DFT results

barium indate in Pmm2, orthorhombic, Cd_In (6-fold site), 12.5% Cd by TASK (remark: doubtful: the moment doesn't fit the electron count, so bands are partly filled on this k-mesh) => total magnetization of the cell 0.555 Bohr magnetons, largest local magnetic moment (spin contribution) 0.087 Bohr magnetons
RuCo₂Ni in P6̄m2, hexagonal by SevenNet-l3i5 (machine-learned potential) => G_H 75.07 GPa, E_VRH 199.6 GPa, stiffness matrix element C11 307.9 GPa, stiffness matrix element C12 177.4 GPa, stiffness matrix element C13 113.2 GPa, stiffness matrix element C33 332.6 GPa
BaPbSrCaTe₄ in P2/m, monoclinic by PBEsol => speed of sound (longitudinal, polycrystalline) 3.373 km/s, transverse elastic wave velocity in the polycrystal 1.892 km/s, Debye temperature from elastic constants 189.9 K
Cs₂InCrCl₆ in Fm3̄m, cubic by r²SCAN (remark: not the ground state) => calculated bandgap energy 1.3 eV
(001) BaHfSe₃ surface in Cmcm, orthorhombic, 13.0 Å film by PBEsol => calculated lowest direct band-gap energy E_dir 0.926 eV
MoPd₅, film, in (101̄0) orientation,, about 8 Å thick ({11-20} on the underlying hexagonal axes), with Pt for the outermost Pd by HSE06 => electronic density of states near the Fermi level (within about 0.2 eV) 0.648 states/eV per atom
(112̄0) CaLaNi₄Ge₂ surface in P6̄m2, hexagonal, 10.2 Å film by PBEsol => specific surface energy 1.5 J m-2
Fe₂SiGe in P2₁, monoclinic by r2SCAN+rVV10 (remark: doubtful: it includes the strain energy of another functional's geometry) => enthalpy of mixing ΔH_mix from the P213 end members FeSi and FeGe 33.84 meV per atom